Computed values

We ran r2SCAN+rVV10 on a freestanding (100)-oriented tetragonal Hf0.5Zr0.5O2 (P42/nmc) thin film with a thickness of 8 cation layers (indexed on a 3.6 × 3.6 × 5.2 Å cell, Hf and Zr in alternate planes, with 3 × (O replaced by 2 F) on each face per 37 Å² cell) (remark: not checked against measurements; it may have no barrier to the lower form; only metastable) and found that its mean cation–anion bond length in cation layer 7 (numbered from the higher-vacuum-level side) is 2.139 Å and its mean cation–anion bond length in cation layer 8 (numbered from the higher-vacuum-level side) is 2.057 Å.